First-principles data

[r²SCAN+rVV10] hydroxylated (101) face of α-cristobalite SiO2 with 4.9 OH nm⁻² present as single silanols, band of the bend of OH bonded to Si (2 modes per cell) at the reacting site after the step O-MoCl4* + SiH4 → O-MoHCl3* + SiH3Cl (earlier: MoCl5 binds at O-H and loses Cl as HCl), in-plane cell area of 1.6 nm² (remark: such values missed their lab check in r2SCAN+rVV10; noisy force constants; the product may have lower forms): harmonic wavenumber of the band's lowest mode = 854 cm-1, harmonic wavenumber of the band's highest mode = 875 cm-1
[r²SCAN+rVV10] amorphous InGaZnO4 with 6.9 OH/nm², band of the scissor of CH2 bonded to C and N (mixed with the antisymmetric deformation of CH3 bonded to C; 2 modes per cell) at the reacting site before the step O-H* + O-SiH2(NEt2)* → (O)2SiH2* + HNEt2 (earlier: SiH2(NEt2)2 binds at O-H and loses NEt2 as HNEt2), in-plane cell area of 1.2 nm² (remark: such values missed their lab check in r2SCAN+rVV10; one small patch, and a learned potential made the glass): harmonic wavenumber of the band's lowest mode = 1471 cm-1, harmonic wavenumber of the band's highest mode = 1493 cm-1
[r²SCAN+rVV10] pristine Mo(110) slab, band of the C-C stretch of CH3 bonded to C (2 modes per cell) at the reacting site after the step ZnEt2 → ZnEt* + Et*, in-plane cell area of 1.1 nm² (remark: such values missed their lab check in r2SCAN+rVV10; the product may have lower forms): harmonic wavenumber of the band's lowest mode = 970 cm-1, harmonic wavenumber of the band's highest mode = 1003 cm-1
[r²SCAN+rVV10] Si(100)-2×1 saturated with one OH and one H per dimer (OH groups aligned on one side of the row), band of the bend of SiH bonded to three Si (2 modes per cell) at the reacting site before the step O-H* + O-HfCl3* → (O)2HfCl2* + HCl (earlier: HfCl4 binds at O-H and loses Cl as HCl), in-plane cell area of 1.2 nm²: harmonic wavenumber of the band's lowest mode = 594 cm-1, harmonic wavenumber of the band's highest mode = 619 cm-1
[r²SCAN+rVV10] hydroxylated α-Al2O3(0001) surface with 15.3 bridging OH groups per nm², band of the antisymmetric Mo-F stretch of F bonded to Mo (3 modes per cell) at the reacting site before the step O-MoF5* + H2O → O-MoF4(OH)* + HF (earlier: MoF6 binds at O-H and loses F as HF), in-plane cell area of 1.4 nm² (remark: such values missed their lab check in r2SCAN+rVV10; less sure, as it couples to atoms that were held): harmonic wavenumber of the band's lowest mode = 567 cm-1, harmonic wavenumber of the band's highest mode = 628 cm-1